a-Al0.64Ca0.36Ox was studied in DFT-r2SCAN (remark: a learned potential made the glass), where its total dielectric constant (electronic + ionic) equals 9.37. a-Bi0.55Pb0.45Ox was studied in DFT-r2SCAN (remark: a learned potential made the glass), where its total dielectric constant (electronic + ionic) equals 20.5. amorphous silicon aluminum oxynitride (Si0.92Al0.08O0.325N1.09) was studied in DFT-r2SCAN (remark: a learned potential made the glass), where its total dielectric constant (electronic + ionic) equals 7.94. a-Ta0.78La0.13Al0.09Ox was studied in DFT-r2SCAN (remark: a learned potential made the glass), where its total dielectric constant (electronic + ionic) equals 16.6. amorphous hafnium zirconium oxide (Hf0.56Zr0.44O2) was studied in DFT-r2SCAN (remark: a learned potential made the glass), where its total dielectric constant (electronic + ionic) equals 22.4. amorphous aluminum strontium lanthanum oxynitride (Al0.62Sr0.25La0.13ON0.25) was studied in DFT-r2SCAN (remark: a learned potential made the glass), where its total dielectric constant (electronic + ionic) equals 12.0. a-In0.44Hf0.3Zn0.26Ox was studied in DFT-r2SCAN (remark: a learned potential made the glass), where its total dielectric constant (electronic + ionic) equals 17.6. a-Al0.76Zr0.19Ti0.05Ox was studied in DFT-r2SCAN (remark: a learned potential made the glass), where its total dielectric constant (electronic + ionic) equals 12.3. a-AlYOx (Al:Y = 86:14) was studied in DFT-r2SCAN (remark: a learned potential made the glass), where its total dielectric constant (electronic + ionic) equals 9.13. Within DFT-r2SCAN, a-Sn0.57Ge0.25Zn0.1Al0.08Ox (remark: a learned potential made the glass) is found to have a total dielectric constant (electronic + ionic) of 12.4. a-In0.62Zn0.25Si0.13Ox was studied in DFT-r2SCAN (remark: a learned potential made the glass), where its total dielectric constant (electronic + ionic) equals 13.3. a-SiC (2.720 g/cc) was studied in DFT-r2SCAN (remark: a learned potential made the glass), where its total dielectric constant (electronic + ionic) equals 12.9. Within DFT-r2SCAN, a-Ta0.51Ti0.4Si0.09Ox (remark: a learned potential made the glass) is found to have a total dielectric constant (electronic + ionic) of 17.3. Within DFT-r2SCAN, a-Nb0.25Ge0.13Al0.05Te0.57Ox (remark: a learned potential made the glass) is found to have a total dielectric constant (electronic + ionic) of 21.1. Within DFT-r2SCAN, amorphous Sn71Ge29 oxide (remark: a learned potential made the glass) is found to have a total dielectric constant (electronic + ionic) of 13.3. a-HfZrTiOx (Hf:Zr:Ti = 47:42:11) was studied in DFT-r2SCAN (remark: a learned potential made the glass), where its total dielectric constant (electronic + ionic) equals 23.7. Within DFT-r2SCAN, a-Zr0.58Ta0.3Si0.12Ox (remark: a learned potential made the glass) is found to have a total dielectric constant (electronic + ionic) of 19.1. amorphous Ta91Hf9 oxide was studied in DFT-r2SCAN (remark: a learned potential made the glass), where its total dielectric constant (electronic + ionic) equals 20.0. amorphous Si88Al12 oxynitride with 55% N was studied in DFT-r2SCAN (remark: a learned potential made the glass), where its total dielectric constant (electronic + ionic) equals 6.79. Within DFT-r2SCAN, a-La0.61Ti0.39Ox (remark: a learned potential made the glass) is found to have a total dielectric constant (electronic + ionic) of 25.3. Within DFT-r2SCAN, a-Ti0.44Hf0.31La0.25Ox (remark: a learned potential made the glass) is found to have a total dielectric constant (electronic + ionic) of 24.7. amorphous Si oxynitride with 48% N was studied in DFT-r2SCAN (remark: a learned potential made the glass), where its total dielectric constant (electronic + ionic) equals 6.42. Within DFT-r2SCAN, a-Zr0.79Y0.21Ox (remark: a learned potential made the glass) is found to have a total dielectric constant (electronic + ionic) of 23.8. a-Ga0.43Mg0.22Zn0.22Sn0.13Ox was studied in DFT-r2SCAN (remark: a learned potential made the glass), where its total dielectric constant (electronic + ionic) equals 11.9. amorphous B64Si23Mg13 oxide was studied in DFT-r2SCAN (remark: a learned potential made the glass), where its total dielectric constant (electronic + ionic) equals 4.11. Within DFT-r2SCAN, amorphous Hf44Al23Ta18Zr15 oxide (remark: a learned potential made the glass) is found to have a total dielectric constant (electronic + ionic) of 17.4. a-Zn0.32Al0.25In0.25Zr0.18Ox was studied in DFT-r2SCAN (remark: a learned potential made the glass), where its total dielectric constant (electronic + ionic) equals 14.6. Within DFT-r2SCAN, a-Hf0.33Al0.3Y0.24Ta0.13Ox (remark: a learned potential made the glass) is found to have a total dielectric constant (electronic + ionic) of 15.4. Within DFT-r2SCAN, a-B0.31Si0.3Mg0.27Al0.12Ox (remark: a learned potential made the glass) is found to have a total dielectric constant (electronic + ionic) of 5.69. amorphous Si41B24Al18La17 oxynitride with 17% N was studied in DFT-r2SCAN (remark: a learned potential made the glass), where its total dielectric constant (electronic + ionic) equals 8.28. a-Ge0.4Se0.38Si0.22 was studied in DFT-r2SCAN (remark: a learned potential made the glass), where its total dielectric constant (electronic + ionic) equals 13.8. Within DFT-r2SCAN, amorphous Al51Si25Zr24 oxide (remark: a learned potential made the glass) is found to have a total dielectric constant (electronic + ionic) of 9.99.